First-principles data

crystal; functional; remark; ΔE_form (ref. CH₄(g) and H₂(g)) [eV]
CHCHCCHCHCC adsorbed on the Al-terminated NiAl(100) surface; RPBE//rev-vdW-DF2; the same calculation in rev-vdW-DF2 missed its lab check; 9.15